Task: estimate the SOGGA11 result for Ag10Te4SeS in C2.
Answer: density of states N(E) averaged over approximately E_F ± 0.4 eV 0.393 states/eV per atom